DFT results

## Si-decorated Σ9 (221)[1-10] symmetric tilt grain boundary in fcc Cu, number of solute atoms per unit GB area = 1.3 nm⁻²
GGA-PBEsol results
remark: the same calculation in r2SCAN missed its lab check
segregation energy at the most stable site, relative to the most stable site in bulk Cu (negative = bound): -0.23 eV